Cᵢ-C_{Si} in 4H-SiC (4H host, defect with charge -1 and Cs point-group symmetry) was studied in DFT (r2SCAN), where its minimum C-C bond distance at the defect site equals 1.430 Å and its net μ_spin equals 1 μ_B.